DFT results

bare Ir(111) slab, surface Ir atom (bonded to 9 Ir, and to C of the adsorbate; 0.2 Å above the adsorbate-free surface's top heavy atom; one of 2 alike) beside intact adsorbed W(CO)6, θ = 0.98 nm⁻² by RPBE ΔSCF on r²SCAN+rVV10 geometries (remark: its lab check passed, but had no case like this; at best metastable, as a reacted form is lower) -> Ir 4f7/2 binding energy (referenced to the Fermi level, calibrated to one measured line) 60.65 eV, Ir 4f7/2 relative binding energy (substrate line set to zero) -0.16 eV